1. Y2Pt2In3 (C2/m, #12), (001) surface, 20.3 Å thick layer: HISS work function Φ 4.10 eV
2. Y3Rh2In (P4/mmm, #123), (110) surface, 9.5 Å thick layer: rev-vdW-DF2 work function Φ 3.67 eV
3. VPd2Au (R3m, #160), (11-20) surface, 8.3 Å thick layer: r2SCAN work function Φ 4.52 eV
4. YPd3Au4 (Immm), (100) surface, 4.0 Å film: HSE06 work function Φ 4.36 eV
5. Ta2W (P-3m1), (11-20) surface, 9.1 Å film: PBEsol work function Φ 4.78 eV
6. LaIrZn (Pnma, #62), (010) surface, 8.3 Å thick layer: PBEsol work function Φ 3.21 eV
7. Pd5Au4Ag2 (P-1, #2), (010) surface, 9.6 Å thick layer: HSEsol work function Φ 5.14 eV
8. AgInSn (R3m, #160), (11-20) surface, 5.0 Å thick layer: r2SCAN work function Φ 4.08 eV
9. CaLaZn (I4mm), (110) surface, 7.6 Å film: HSE06 work function Φ 2.83 eV
10. ReB2-type ruthenium diboride, (10-10) surface, 7.5 Å thick layer: r2SCAN+rVV10 work function Φ 5.01 eV
11. Co4PtAl5 (P4/mmm), (110) surface, 5.9 Å film: PBEsol work function Φ 4.89 eV
12. TiCuSn4 (P4/mcc, #124), (101) surface, 6.3 Å thick layer: PBEsol work function Φ 4.13 eV
13. TaNbC (P3m1, #156), (11-20) surface, 4.7 Å thick layer: HSE06 work function Φ 3.44 eV
14. Y2Zn6Ge3 (P-62m, #189), (10-10) surface, 6.5 Å thick layer: r2SCAN work function Φ 3.70 eV
15. Ag3Cu2Al2 (R3m, #160), (11-20) surface, 5.6 Å thick layer: PBEsol work function Φ 4.13 eV
16. CeIr2Sn2 (P4/nmm, #129), (100) surface, 4.4 Å thick layer: r2SCAN work function Φ 3.80 eV